DFT results

Q: What does rev-vdW-DF2 give for HfPtGe [P6₃mc, No. 186]?
A: The volume is 17.9 Å³/atom.

Task: estimate the HSE06+D3(BJ) result for AgYTe₂ [R3m, No. 160].
Answer: lowest optical phonon at the zone centre (negative if imaginary) 26.20 cm⁻¹

Task: estimate the DFT-PBEsol result for TaNb₂Au₆ [R3̄m, No. 166].
Answer: bulk modulus 210 GPa

Task: estimate the TM result for K₂HfRuO₆ [Fm3̄m, No. 225] (remark: doubtful: the cells may be in different spin or electronic states, so their differences needn't come from the stated change).
Answer: net magnetic moment 0.12 μB/atom

Q: What does SevenNet-l3i5 (machine-learned potential) give for B₂CS [I4̄2d, No. 122]?
A: The bulk modulus is 198 GPa.

Q: What does vdW-DF3-opt1 give for YPdGe₂ [R3̄m, No. 166]?
A: The density of states within about 0.2 eV of the Fermi level is 0.368 states/eV per atom and the mean Fermi velocity is 5.602 10⁵ m/s.

Q: What does DFT (LDA) give for Sr2NiP [Amm2]?
A: The density of states within about 0.2 eV of the Fermi level is 0.704 states/eV per atom and the mean Fermi velocity is 2.478 10⁵ m/s.

Task: estimate the HSEsol result for Pd₃Cu₅ [Cmmm, No. 65] (+0.8% [001] uniaxial strain) (remark: doubtful: it relaxed to a cell whose proportions differ from the given one's by over 8%).
Answer: volume 12.7 Å³/atom

Task: estimate the DFT-r2SCAN result for Co₃Al₂Ge₂ [Immm, No. 71].
Answer: volume 12.7 Å³/atom

Q: What does DFT-r2SCAN give for TaNb₅As₂P₄ [Imm2, No. 44] (-3% (001) biaxial strain)?
A: The longest distance from Nb to its first shell of neighbours is 2.605 Å and the strain normal to the (001) plane is 3.185 %.

Task: estimate the DFT-r2SCAN result for HfSi₃CGe₃ [R3m, No. 160].
Answer: lowest optical phonon at the zone centre (negative if imaginary) 55.35 cm⁻¹

Task: estimate the DFT-PBEsol result for MgHgBeS₃ [Imm2, No. 44] (-4.5% (001) biaxial strain).
Answer: energy relative to the unstrained cell 20.55 meV/atom and mean in-plane stress, positive in tension -3.815 GPa

Task: estimate the DFT-PBEsol result for HgPb₃S₃Se [Pmmm, No. 47].
Answer: density of states within about 0.2 eV of the Fermi level 0.096 states/eV per atom, shear modulus (Hill average) 22.30 GPa, Young's modulus (Hill average) 59.60 GPa, Poisson's ratio (Hill average) 0.336, longitudinal speed of sound in a polycrystal 3.304 km/s and transverse speed of sound in a polycrystal 1.641 km/s

Task: estimate the PET-OMat-S (machine-learned potential) result for MnFe₃ [Pm3̄m, No. 221].
Answer: shear modulus (Hill average) 68.84 GPa, Young's modulus (Hill average) 142.2 GPa, elastic constant C11 82.50 GPa, elastic constant C12 34.80 GPa, elastic constant C44 135.0 GPa and Poisson's ratio (Hill average) 0.033

Q: What does r2SCAN+rVV10 give for Ga₇P₂Bi₄Sb [R3m, No. 160]?
A: The volume is 27.6 Å³/atom.

Task: estimate the WC result for Ca₂MgN₂ [C2/m, No. 12] (+1% (001) biaxial strain).
Answer: computed smallest direct gap 0.403 eV